First-principles data

1. scandium at a Σ7 (321)[1̄11] symmetrical tilt grain boundary in body-centered cubic molybdenum, 1.08 at/nm² of solute: RPBE (remark: the same calculation in r2SCAN missed its lab check) segregation energy from its most stable site in bulk Mo (negative if bound) (most stable site) -0.73 eV